DFT results

## breakdown of CH₃NH₂ already adsorbed on rhodium (111) into CH₃* and NH₂*
harmonic transition-state theory on rev-vdW-DF2 results
remark: this method missed its lab check on barriers
log10(k_1/s⁻¹), forward step, T = 200 °C: -7.4
log10(k_1/s⁻¹), forward step, T = 300 °C: -3.8
log10(k_1/s⁻¹), forward step, T = 400 °C: -1.2
log10(k_rev/s⁻¹) at 300 °C, per site at unit coverages: -3.5
log10 γ at 300 °C, γ = reaction probability per gas-surface collision: -9.2

## O_i defect in amorphous Ga-Zn oxide, cation ratio Ga:Zn = 1:5, charge 0, as a peroxide ion, with O bonded to Zn at 1.90 Å, Zn at 1.97 Å, and O bonded to Zn at 2.07 Å, Zn at 2.08 Å
r2SCAN meta-GGA results
remark: a learned potential made the glass
interatomic distance in the O–O bond: 1.491 Å
ω_max of the defect (harmonic, host fixed): 827 1/cm
mean Bader atomic charge Q_B of the specified O atoms: -0.70 e

## a single Cu adatom on Ru(0001), with a full layer of H in fcc hollows
transition-state theory on RPBE with r2SCAN+rVV10's prefactor results
remark: the same calculation in r2SCAN+rVV10 missed its lab check on barriers
rate constant k_hop(25 °C) per path, easiest direction: 2.1e+08 s⁻¹
rate constant k_hop(100 °C) per path, easiest direction: 1.4e+09 s⁻¹
rate constant k_hop(250 °C) per path, easiest direction: 1.2e+10 s⁻¹
rate constant k_hop(400 °C) per path, easiest direction: 3.9e+10 s⁻¹

## the reaction SiH2CH2CHCH2* → SiHCH2CHCH2* + H* on Si-terminated CoSi2(111)
rev-vdW-DF2 results
remark: not checked against measurements
ΔE of reaction with adsorbates at infinite separation: -0.22 eV

## H–N bond scission in adsorbed NH to give adatoms on Mo(110) precovered with NH at 7.1 nm⁻², 1.12 nm² cell
r2SCAN+rVV10//rev-vdW-DF2 results
remark: the same calculation in rev-vdW-DF2 missed its lab check on clean surfaces' barriers; the layer has a lower arrangement that the search missed; the layer rearranges into a higher form than its reference, and a lower one may exist; the search may have missed a lower arrangement of the layer
reverse activation barrier from the separately adsorbed products: 1.57 eV
coverage-induced shift of the transition-state energy from its clean-surface value, both relative to the gas phase: 0.46 eV

## tetragonal hafnium(IV) silicate (I4₁/amd, #141), Y dopant on a Si site (Y_{Si}), with the pure elements as reservoirs
r2SCAN with HSE06 band edges results
remark: not converged with the cell's size; not checked against measurements
defect formation energy at mid-gap: 2.90 eV
preferred defect charge q with the electron chemical potential at mid-gap: -1 e

## a stack of MoS2, MoS2 and WS2 (bottom to top) in AbA BaB CbC stacking, sites lettered from the bottom, anions in capitals, strained to a common lattice
DFT-LDA results
remark: not checked against measurements
interlayer distance between the facing atomic planes of layers 1 and 2 from the bottom: 2.923 Å
interlayer distance between the facing atomic planes of layers 2 and 3 from the bottom: 2.913 Å

## Ta substituting for Si at the (011) twin boundary in C54 TiSi2, most stable site, one solute atom per 1.13 nm², with a the shortest axis and c the longest
r2SCAN meta-GGA results
r_min(Ta–Si) measured from the solute: 2.49 Å
r_min(Ta–Ti) measured from the solute: 2.59 Å
atoms-in-molecules (AIM) charge of the Ta solute atom: 0.39 e
volume of the Voronoi polyhedron around the Ta solute: 14.7 Å^3

## pristine W(100), one impact of a neutral 15 eV He atom, incident along the normal, on a line that passes 1.81 Å from W at the top and 1.89 Å from W at the top, slab at 0 K, depths below the host's highest atom, negative above it
r2SCAN molecular dynamics results
remark: one trajectory, not a mean
depth coordinate of the projectile at time 16.3 fs: 0.85 Å
depth coordinate of the projectile at time 19.9 fs: 1.40 Å
depth coordinate of the projectile at time 46.5 fs: 5.55 Å
depth coordinate of the projectile at time 56.4 fs: 5.71 Å
depth coordinate of the projectile at time 124.6 fs: 5.40 Å
depth coordinate of the projectile at time 195.7 fs: 5.62 Å

## interstitial H near the interface of amorphous SiO₂ on amorphous InGaZnO₄ (model 2), 4.0 Å into the amorphous SiO2 from interface 2, bonded to 1 O at charge +1, bonded to 1 Si at charge -1
HSE06 hybrid DFT results
remark: one site in one model; this method missed its lab check
Fermi-contact term A_iso for H-1, atom of highest spin density, q = 0: 1459.4 MHz

## one Sb atom on free-standing monolayer 1H-MoSe2 with a vacancy of one Mo and three of its Se neighbours (cut from the upper face)
RPBE on r2SCAN+rVV10 geometries results
remark: the same calculation in r2SCAN+rVV10 missed its lab check
E_b at the lowest-energy site, relative to the free atom (positive = bound): 1.98 eV
energy of the transition state for crossing the sheet, with the free atom as zero: -1.17 eV
lowest-energy-site energy with respect to an adatom on the pristine monolayer: -2.05 eV
energy at the top of the pass-through path measured from the adatom state on the pristine monolayer: -1.25 eV

## 4H-carborundum, P dopant on a C site next to interstitial H (P_{C}–Hᵢ), 4H polytype, charge +1, spin 1/2, on the hexagonal site of C, about Cs symmetry, nucleus: P with 1 H at 1.72 Å and 4 Si at 2.15 to 2.18 Å, part of the defect, 1.72 Å from the atom with the most spin
HSE06 hybrid DFT results
remark: this charge is never the stable one; the isotropic part lacks core polarization
isotropic ³¹P hyperfine coupling constant: 128 MHz
anisotropic part of the ³¹P hyperfine tensor, (A∥ − a_iso)/2: 19.2 MHz

## diamond cubic elemental silicon, Mg substitutional (Mg_{Si}), charge -2
r2SCAN meta-GGA results
Mg displacement from the ideal lattice site: 0.00 Å

## α-cristobalite SiO₂(101) slab with single (Q3) silanols at a coverage of 4.9 nm⁻², N atom (in C6H20Hf2N3O3; bonded to 2 C and Hf; one of 3 alike) of the adsorbed product of the step Hf-O-H* + Hf(NMe2)4 → Hf-O-Hf(NMe2)3* + HNMe2 (earlier: HfCl4 binds at O-H and loses Cl as HCl, then H2O replaces the grafted group's Cl with OH, releasing HCl (three times)), coverage 0.61 per nm²
r2SCAN on r2SCAN+rVV10 geometries results
remark: the product may have lower forms
Bader charge on N in the ground state: -1.30 e
net Bader charge of the core-ionized nitrogen atom, core-hole charge included: -1.19 e
extra electrons in the adsorbate's Bader volumes with the core hole relative to the ground state (overestimate of charge transfer): 0.08
spread of the N 1s initial-state shifts across like atoms (highest minus lowest): 0.13 eV

## gaseous Ni(OMe), name: methoxonickel
ωB97M-V without VV10//ωB97X-D3(BJ) results
remark: not checked against measurements
isotropic static electronic polarizability: 7.96 Å^3

## unsupported (001) nanosheet comprising 6 cationic layers of orthorhombic Pca21-Hf₀.₅Zr₀.₅O₂, polar axis c, Hf and Zr in alternate planes, with 1 H2O taken up on each face and 1 × (H⁺ taken off on the positive face and H⁺ added on the negative face) per 26 Å² cell
PBEsol on r2SCAN+rVV10 geometries results
remark: not checked against measurements; rough, as the bare film leaves this phase
reaction energy ΔE_rxn for H₂O uptake (per cell, bare-film reference, negative if downhill): -2.962 eV

## distorted cubic TaN(100) without adsorbates, O atom (bonded to C, and to Ta of the surface; O-C 1.20 Å, O-surface Ta 2.27 Å; one of 2 alike) of intact adsorbed Mo(CO)6, coverage 0.65 per nm²
PBEsol ΔSCF on r2SCAN+rVV10 geometries results
remark: its lab check passed, but had no case like this; the thin slab distorts; the surface is metastable, as it has a lower form; the slab is probably too thin, so it may be 0.4 eV off
E_B(O 1s) (E_F = 0, calibrated to one experimental line): 532.86 eV

## Ni-doped monoclinic Hf₀.₅Zr₀.₅O₂ (P21/c) with Ni on 9.38% of cation sites and charge-compensating vacancies on 4.69% of O sites, stress-free, one quasi-random Zr15Hf14Ni3O61 cell
DFT (PBEsol) results
remark: the gap is narrow, which makes responses unsure
mean static dielectric constant at fixed strain: 18.8
smallest principal static relative permittivity, strain-clamped: 16.1
ε_2^S (static, ε_1^S ≤ ε_2^S ≤ ε_3^S, principal values): 19.6
largest principal low-frequency dielectric constant, clamped (fixed strain): 20.6

## amorphous InZnO_x (In/Zn = 2/1), O atom (bonded to 3 In and 1 Zn; 2.77 Å from the defect) at interstitial H (charge -1; as a hydroxyl; nearest metals Zn at 2.3 Å, Zn at 2.5 Å, In at 2.7 Å, In at 2.9 Å and In at 2.9 Å)
HSE06 on r2SCAN geometries results
remark: such values missed their lab check; a learned potential made the glass; it may ionize in a larger cell; metals trap two of the electrons, and in HSE06 such forms are almost never as stable as charge +1; includes a lasting rearrangement of the glass
¹⁷O quadrupole coupling constant (C_Q): 0.40 MHz

## surface-bound Sc(CH₃C(CH₂)CH₃)Cl₂ on Al₃Sc(111) with mixed aluminum–scandium termination
rev-vdW-DF2 results
d_min(Sc–Al), adsorbate Sc to surface Al: 2.75 Å
shortest bond between an Sc atom of the adsorbate and an Sc atom of the surface: 3.67 Å
d_min(Cl–Sc), adsorbate Cl to surface Sc: 2.65 Å
adsorbate Sc–C bond length: 2.46 Å
longest C-C bond length in the adsorbate: 1.50 Å
r_max(Sc–Cl), adsorbate-internal bonds: 2.47 Å

## cubic columbium (Im3̄m, #229), In substituting for Nb at the (112) coherent twin boundary, after sliding sideways from the ideal structure
RPBE on r2SCAN geometries results
remark: not checked against measurements; the reference site may not be converged
segregation energy at the site closest to the fault plane (negative = bound): -0.050 eV

## SiO2 on Si(001) (model 2), Si atom (bonded to 1 H at 1.46 Å and 3 O at 1.61 to 1.62 Å; 2.6 Å into the amorphous SiO2 from the interface) in a stack
HSE06 ΔSCF results
remark: atoms' shifts narrowly missed their lab check; one small model of the interface; the frozen core made Si's shifts 12% too large in test molecules; includes this model's interface dipole
ΔBE(Si 2p) vs. the mean in the Si interior: 3.06 eV

## surface-fluorinated β-Ga₂O₃(010), 11.6 F nm⁻², ligand transfer F* + Al(CH3)3 → CH3* + AlF(CH3)2, which hands CH3 to a top Ga atom (originally bonded to 3 F and 2 O; already with 1 CH3 in place of as many F), 1.37 nm² cell
rev-vdW-DF2//r2SCAN+rVV10 results
remark: not checked against measurements; the surface is metastable, as it has a lower form
energy change of reaction, separated reactants to products after desorption: 0.21 eV
E_rxn for the most stable form of the surface found, isolated reactants to isolated products: 0.03 eV

## IrCuB (Fdd2), r2SCAN structure, axes c < a < b
DFT (PBEsol) results
v_F (Fermi-surface average): 4.43 ×10⁵ m/s